Calculated properties

formula; symmetry; system; method; remark; result
WMoN2; No. 164; -; r²SCAN; -; electronic density of states near the Fermi level (within about 0.4 eV) 0.439 states/eV per atom
WHfS2Se2; No. 6; with the lattice vectors of WMoS2Se2; r2SCAN+D3(BJ); -; electronic density of states near the Fermi level (within about 0.4 eV) 0.431 states/eV per atom
MoReS3Se; No. 6; (001) biaxial strain, ε = +2%; GGA-PBE; -; electronic density of states near the Fermi level (within about 0.4 eV) 0.446 states/eV per atom
CaCdFe5Zn5; No. 156; -; GGA-PBEsol; -; "electronic density of states near the Fermi level (within about 0.4 eV) 0.754 states/eV per atom; spin polarization around the Fermi energy -34.09 %; largest atomic spin magnetic moment 2.250 μB"
Co3NiSi8; No. 139; -; r²SCAN; -; electronic density of states near the Fermi level (within about 0.4 eV) 0.258 states/eV per atom
Ca3FeN3; No. 176; -; GGA-PBEsol; -; "electronic density of states near the Fermi level (within about 0.4 eV) 0.316 states/eV per atom; largest atomic spin magnetic moment 1.701 μB"
Zr2Mo2C3Si; No. 186; -; GGA-PBEsol; -; "electronic density of states near the Fermi level (within about 0.4 eV) 0.371 states/eV per atom; shear modulus (VRH average) 144.2 GPa; Hill Young's modulus EH 360.1 GPa; elastic constant C11 406.0 GPa; elastic constant C12 148.5 GPa; elastic constant C13 169.0 GPa"
Ti2NbVSi8; No. 21; -; LAK; -; electronic density of states near the Fermi level (within about 0.4 eV) 0.286 states/eV per atom
NaNb4O5F; No. 123; -; SCAN; -; electronic density of states near the Fermi level (within about 0.4 eV) 0.200 states/eV per atom
In6Al2N7As; No. 8; under +2.25% shear between [001] and [010]; GGA-PBE; -; "electronic density of states near the Fermi level (within about 0.4 eV) 0.059 states/eV per atom; E_strained − E_unstrained 1.099 meV per atom; shear stress τ 0.981 GPa"
MnFe2Pd4Pt5; No. 25; -; GGA-PBEsol; -; "electronic density of states near the Fermi level (within about 0.4 eV) 0.918 states/eV per atom; spin polarization around the Fermi energy -26.79 %; largest atomic spin magnetic moment 3.786 μB"
Co3Ni3P2As4; No. 8; (010) biaxial strain, ε = +1.6%; r²SCAN; -; electronic density of states near the Fermi level (within about 0.4 eV) 0.435 states/eV per atom
KCoF3; No. 123; -; GGA-PBEsol; doubtful; electronic density of states near the Fermi level (within about 0.4 eV) 0.661 states/eV per atom
Nb5Sn3; No. 140; -; LDA (VWN); -; electronic density of states near the Fermi level (within about 0.4 eV) 0.572 states/eV per atom
RbOs2O6 beta-pyrochlore; -; (001) biaxial strain, ε = +3%; DFT-LDA; -; electronic density of states near the Fermi level (within about 0.4 eV) 0.627 states/eV per atom
Y2CuGa8; No. 123; +1% [100] uniaxial strain, lateral dimensions fixed; GGA-PBE; -; "electronic density of states near the Fermi level (within about 0.4 eV) 0.389 states/eV per atom; E_strained − E_unstrained 0.549 meV per atom; applied uniaxial stress (σ > 0 for tension) 1.048 GPa"